| formula | space group | method | peak power factor with holes [μW/(cm K²)] |
|---|---|---|---|
| AgAl3As2Se2 | P-4m2 | a model fitted to full electron-phonon transport (PBEsol, on bands fitted to HSE06's, with spin-orbit coupling) | 8 |